DFT results

When Ac3 B2 La3 N7 (Cm, No. 8) is calculated with r2SCAN+rVV10, the energy above competing phases is 18 meV/atom.
We ran HSE06 on Ca3 O4 Pb1 (Pm-3m, No. 221) and found that its energy above competing phases is 115 meV/atom.
When Bi2 O3 (C2/m, No. 12) is calculated with r2SCAN, the energy above competing phases is 86 meV/atom.
When Ca2PbMoO6 (Pc) is calculated with r2SCAN, the energy above competing phases is 46 meV/atom.
When B1 C57 Cd1 Na7 (P1, No. 1) is calculated with r2SCAN, the energy above competing phases is 37 meV/atom and the states at Fermi level is 0.21 per eV per atom.
We ran r2SCAN+rVV10 on Al1 In1 La6 (P4/mmm, No. 123) and found that its energy above competing phases is 21 meV/atom and its states at Fermi level is 1.53 per eV per atom.
When B2 ZrPd (Pm-3m, No. 221) is calculated with r2SCAN, the energy above competing phases is 104 meV/atom and the states at Fermi level is 1.09 per eV per atom.
When Hf1 S3 Se3 Zr1 (Pm, No. 6) is calculated with r2SCAN+rVV10, the energy above competing phases is 12 meV/atom.
When Ga3 Nb2 Zn3 (R-3m, No. 166) is calculated with r2SCAN, the energy above competing phases is 39 meV/atom and the states at Fermi level is 0.29 per eV per atom.
We ran r2SCAN on F6 Hg3 O1 Sb2 (C2, No. 5) and found that its energy above competing phases is 71 meV/atom.
We ran r2SCAN on Ga2O3 (Cc) and found that its energy above competing phases is 27 meV/atom.
When Ag1 As2 Na1 Te4 (C2/m, No. 12) is calculated with r2SCAN+rVV10, the energy above competing phases is 42 meV/atom.
When I1 Mo1 S1 (F-43m, No. 216) is calculated with r2SCAN, the energy above competing phases is -3 meV/atom.
When VMo2P (I-42m) is calculated with r2SCAN, the energy above competing phases is -1 meV/atom and the states at Fermi level is 0.48 per eV per atom.
We ran r2SCAN on F8 Hf1 Zr1 (P-4, No. 81) and found that its energy above competing phases is 56 meV/atom.
When In2 S1 Se2 (Cc, No. 9) is calculated with r2SCAN+rVV10, the energy above competing phases is 34 meV/atom.
When Be1 Cl1 I1 (Cmmm, No. 65) is calculated with r2SCAN+rVV10, the energy above competing phases is 13 meV/atom.
We ran r2SCAN on Hg2 In1 Li2 (P4/mbm, No. 127) and found that its energy above competing phases is 9 meV/atom and its states at Fermi level is 0.32 per eV per atom.
We ran r2SCAN on Ag1 In1 Pt2 (I4/mmm, No. 139) and found that its energy above competing phases is 19 meV/atom and its states at Fermi level is 0.26 per eV per atom.
When K1 Li1 O1 (Cmce, No. 64) is calculated with r2SCAN+U, the energy above competing phases is 8 meV/atom.
We ran HSE06 on Au1 P1 Si1 (R3m, No. 160) and found that its energy above competing phases is -105 meV/atom.
When Ag1 Mg1 Sb1 (F-43m, No. 216) is calculated with r2SCAN, the energy above competing phases is 35 meV/atom.
When Tm3ScTe6 (C2/m) is calculated with r2SCAN, the energy above competing phases is 14 meV/atom.
We ran r2SCAN on Sr(HF)2(HF2)F (P1) and found that its energy above competing phases is 19 meV/atom.
When LiPdCuSi (F-43m) is calculated with r2SCAN, the energy above competing phases is 25 meV/atom.
We ran r2SCAN on Ag2 Al1 I1 O6 (R3, No. 146) and found that its energy above competing phases is 20 meV/atom.
When In1 Nb1 Zr2 (P4/mmm, No. 123) is calculated with r2SCAN, the energy above competing phases is 42 meV/atom and the states at Fermi level is 0.87 per eV per atom.
We ran r2SCAN+rVV10 on Ba1 H1 I1 S1 (R3m, No. 160) and found that its energy above competing phases is 28 meV/atom.
We ran r2SCAN+rVV10 on Ba1 K2 Na2 Sb2 (R-3m, No. 166) and found that its energy above competing phases is 23 meV/atom.
When Cd3 O2 S1 (Cmc2_1, No. 36) is calculated with HSE06, the energy above competing phases is 26 meV/atom.
When Mo1 Tc3 Zr2 (P6_3/mmc, No. 194) is calculated with r2SCAN, the energy above competing phases is 32 meV/atom and the states at Fermi level is 1.08 per eV per atom.
We ran r2SCAN on P2 Si3 (C2/m, No. 12) and found that its energy above competing phases is 35 meV/atom.